Computed values

Formula & Symmetry & System & Method & Remark & Result \\
\hline
AsCdSbSn & Cc & calculated at 600 K & r2SCAN+rVV10 & - & κ$_{ph}$ 2.2 W/(m K); κ$_{lat}$ without phonon-isotope scattering 2.2 W/(m K); polycrystalline lattice thermal conductivity (100 nm grain size) 1.3 W/(m K); lattice thermal diffusivity 1.7 mm²/s; isochoric heat capacity per unit volume 1.32 MJ/(m³ K); anharmonic phonon linewidth as a percentage of phonon frequency (weighted by heat capacity) 4.3 \\
calcium platinum aluminum oxide (Ca$_2$PtAlO$_6$) & P2$_1$/c & calculated at 300 K & r2SCAN & metallic, and in good metals electrons carry most of the heat; the lattice part leaves out scattering by electrons, so may be too high & lattice contribution to the thermal conductivity parallel to a 7.7 W/(m K); lattice thermal conductivity along the b axis 7.9 W/(m K); κ$_L$,c 8.7 W/(m K) \\